Computed values

NH2- and NH-covered beta-phase Si3N4(0001) (6.0 and 6.0 per nm², respectively), N atom (in C8H24N4Ta; bonded to 2 C and Ta; accepting an H bond from N; one of 4 alike) of the adsorbed product of the step N-H* + Ta(NMe2)5 → N-Ta(NMe2)4* + HNMe2, coverage 0.67 per nm² by PBEsol ΔSCF on r2SCAN+rVV10 geometries (remark: its lab check passed, but had no case like this; the product may have lower forms) -> N 1s XPS binding energy referred to the vacuum level of the surface before adsorption and calibrated to a single measured peak 401.80 eV, N 1s chemical shift referenced to the substrate's own N 1s line 1.25 eV